substitutional N at the O site in amorphous InGaZnO4 quenched at 3 K/ps, at an O site originally bonded to Ga at 1.87 Å, Zn at 2.06 Å, In at 2.12 Å by HSE06 (remark: a learned potential made the glass; not checked against measurements, and a related check on crystals missed; a single hole may be bound too weakly; one site in one model) => effective correlation energy U -0.28 eV